Simulation summary

Task: estimate the DFT (PBEsol) result for t-phase ZrO2 (space group P42/nmc) with 12.5 cation% Ga and 12.5 cation% Nb (zero pressure, one Zr24Ga4Nb4O64 SQS) (remark: not checked against measurements; the tetragonal cell is distorted, and is tetragonal only on average; the cell is held, and may deform if free).
Answer: mean high-frequency relative permittivity 5.62

Task: estimate the r2SCAN meta-GGA result for polar orthorhombic (Pca21) Hf0.5Zr0.5O2 with In on 6.25% of the cation sites and Ta on 6.25% of the cation sites (stress-free, one quasi-random Hf14Zr14In2Ta2O64 cell) (remark: not checked against measurements).
Answer: mean high-frequency relative permittivity 4.90

Q: What does r2SCAN meta-GGA give for P21/c-phase Hf0.5Zr0.5O2 with 12.5% of cation sites Gd, 6.25% of cation sites Ti and 3.12% of O sites vacant to compensate charge (zero pressure, one Hf13Zr13Gd4Ti2O62 SQS) (remark: not checked against measurements)?
A: The mean high-frequency relative permittivity is 4.66.

Q: What does r2SCAN+rVV10 give for Ge-doped monoclinic ZrO2 (P21/c) with 18.8% of cation sites substituted (zero pressure, one Zr26Ge6O64 SQS) (remark: not checked against measurements; the monoclinic phase is strongly distorted)?
A: The mean high-frequency relative permittivity is 4.76.

Q: What does DFT-LDA give for charge-compensated Ca-doped tetragonal HfO2 (P42/nmc) with Ca on 3.12% of cation sites and vacancies on 1.56% of O sites (zero pressure, one Hf31CaO63 SQS) (remark: not checked against measurements)?
A: The mean high-frequency relative permittivity is 5.16.

Q: What does DFT-LDA give for t-phase (P42/nmc) ZrO2 with Gd and Ce dopants on 12.5% and 6.25% of the cation sites and compensating vacancies on 3.12% of the O sublattice (zero pressure, one Zr26Gd4Ce2O62 SQS) (remark: not checked against measurements)?
A: The mean high-frequency relative permittivity is 5.57.

Q: What does DFT-LDA give for tetragonal HfO2 in P42/nmc with Sn at 6.25% of the cation sites and uncompensated O vacancies at 1.56% of the O sites (zero pressure, one Hf30Sn2O63 SQS) (remark: not checked against measurements; the tetragonal cell is distorted, and is tetragonal only on average)?
A: The mean high-frequency relative permittivity is 5.26.

Q: What does r2SCAN+rVV10 give for tetragonal (P42/nmc) Hf0.5Zr0.5O2 with Ca on 6.25% of the cation sites and compensating vacancies on 3.12% of the O sites (clamped to the polar phase's (001) plane at -2% biaxial strain, in its own lowest orientation, one quasi-random Hf15Zr15Ca2O62 cell) (remark: not checked against measurements; the tetragonal cell is distorted, and is tetragonal only on average)?
A: The mean high-frequency relative permittivity is 4.80.